DFT results

With LDA, we obtain for ordered AlAs0.75Sb0.25 (Pmm2) a G_H of 39.71 GPa and an isotropic Young's modulus in the Voigt–Reuss–Hill (VRH) scheme of 99.93 GPa.
With MACE-MPA-0 (machine-learned potential), we obtain for ordered CaHf0.5Zr0.5O3 (P4/mmm) a mean atomic volume of 14.1 A^3/atom.
With PET-OMat-S (machine-learned potential), we obtain for Ti4Pd7Ge6 (Im-3m) a ΔH_f of -0.52 eV/atom.
Calculations on Si2CGe (R3m) (uniaxially strained by +1.5% along [11-20]) with PBE yield a theoretical band-gap energy of 0.00 eV.